DFT results

compound	space group	method	result
Cr3Ta4	P6/mmm	r²SCAN	optical reflectivity R at 450 nm 62 %; optical reflectivity R at 550 nm 62 %; optical reflectivity R at 633 nm 61 %; optical reflectivity R at 650 nm 61 %
Cs2VPoSe2	C2/m	r2SCAN+rVV10	net magnetization 0.00 μB per atom
ScIrGa4	Cmcm	r²SCAN	small-sphere absorption in water over the 400–700 nm range 12 μm²/μm³; small-sphere absorption in water over the 700–1350 nm range 4.3 μm²/μm³
Br4LiNa3	Cmmm	r2SCAN+rVV10 shifted to the HSE06 gap	photon energy at which the direct absorption coefficient reaches 1 μm⁻¹ 5.62 eV; calculated E_onset − Eg 0.01 eV; photon energy at which the direct absorption coefficient reaches 10 μm⁻¹ 6.33 eV; direct absorption coefficient at 589 nm 0.00 per μm; ideal PCE at 0.5 μm absorber thickness (direct transitions only) 0.0 %
CrVZr	Imma	r²SCAN	Drude plasma frequency 2.98 eV; √⟨v_F²⟩ 2.15 ×10⁵ m/s; electrical resistivity times electron MFP 13.1 ×10⁻¹⁶ Ω m²; minimum unscreened plasma frequency 2.86 eV; maximum plasma energy ħω_p 3.09 eV; product of resistivity and electron mean free path along the most favourable axis 12.3 ×10⁻¹⁶ Ω m²
Al2CuNi3	Cmmm	r²SCAN	ε2 at 0.5 eV excluding the intraband (Drude) term 63; ε2 at 0.75 eV excluding the intraband (Drude) term 43; ε2 at 1 eV excluding the intraband (Drude) term 33; ε2 at 1.25 eV excluding the intraband (Drude) term 34; ε2 at 1.5 eV excluding the intraband (Drude) term 28; ε2 at 2 eV excluding the intraband (Drude) term 16
Al5AuRh4	P4/mmm	r²SCAN	C11 321 GPa; C12 138 GPa; C13 145 GPa; C33 263 GPa; C44 94.7 GPa; C66 102 GPa
NiPrSi2	Cmcm	r²SCAN	unscreened free-electron (Drude) plasma energy 4.60 eV; minimum Drude plasma frequency over polarization directions 3.58 eV; ħω of the lowest plasmon 15.97 eV; solar absorptivity of the opaque material 47 %; luminous transmittance of a 10 nm thick film 27 %; hyperbolic bandwidth 0.00 eV